Simulation summary

formula; case; theory; remark; result
O_i near the a-Al2O3/a-InGaZn4O7 interface; a-Al2O3, distance to interface 2 = 1.4 Å, q = +1: bonds to 2 Al + 1 In, q = -2: bonds to 2 Al + 1 In; hybrid DFT (HSE06); "one site in one model; a metastable level; the defect moves or rebonds away from this site; its depth differs with its charge; this method missed its lab check"; "defect level (-1/-2) above EV of a-InGaZn4O7 1.14 eV; depth of the (-1/-2) defect level below the conduction band edge of amorphous InGaZn4O7 1.33 eV; defect level (-1/-2) above EV of a-Al2O3 1.16 eV; depth of the (-1/-2) defect level below the conduction band edge of amorphous Al2O3 4.27 eV"
complex of one oxygen vacancy and 2 hydrogen atoms near the a-HfO2/a-InGaZn4O7 interface; 0.9 Å into the a-InGaZn4O7 from interface 2; hybrid DFT (HSE06); "one site in one model; one charge is only metastable; includes a wider rearrangement of the stack; this method missed its lab check"; defect level (+2/0) above EV of a-InGaZn4O7 3.49 eV